[PBEsol on HSE06 geometries] GaN (gallium nitride), complex of a lithium atom occupying a gallium lattice site and a nitrogen vacancy, charge 0, spin 1/2, about Cs symmetry, nucleus: Ga with 3 N at 1.90 to 1.91 Å, with the most spin, mean of 2 alike (remark: this charge is never the stable one): quadrupole coupling eQVzz/h of ⁶⁹Ga = 71.1 MHz, net spin on the atom (in its Voronoi cell) = 0.182 electrons
[HSE06 hybrid DFT] monoclinic gallium oxide, complex of a calcium atom occupying a gallium lattice site and a lithium atom occupying a gallium lattice site, charge -2, spin 1/2, on the Ga site with 4 O at a mean 1.84 Å and the Ga site with 6 O at a mean 2.00 Å, about C1 symmetry, nucleus: Ga with 6 O at 1.84 to 2.12 Å, 4.14 Å from the atom with the most spin: quadrupole coupling eQVzz/h of ⁶⁹Ga = -26.5 MHz, field-gradient asymmetry η = 0.65, net spin on the atom (in its Voronoi cell) = 0.000 electrons, net d spin on the atom (in its PAW sphere) = 0.001 electrons